Computed values

Calculations on single Nb adatom on free-standing pristine graphene (in its adsorbed configuration) with r²SCAN+rVV10 (remark: the spin state depends on the k-mesh) yield a Hirshfeld moment of Nb of 3.70 μB and a net spin moment of 4.96 μB.

Calculations on one Nb atom on free-standing pristine monolayer GaS (at the transition state for passing through) with r²SCAN+rVV10 (remark: the spin state depends on the k-mesh; the top is a crossing of two electronic states; the highest hop lies on one face, not in the crossing) yield a Hirshfeld moment of Nb of 3.53 μB and a net spin moment of 3 μB.

Calculations on lone Nb atom on a substrate-free pristine 1H-MoTe2 single layer (at the first-order saddle point of the penetration path) with r²SCAN+rVV10 (remark: the spin state depends on the k-mesh; the top is a crossing of two electronic states) yield a Hirshfeld moment of Nb of 0.76 μB and a net spin moment of 1 μB.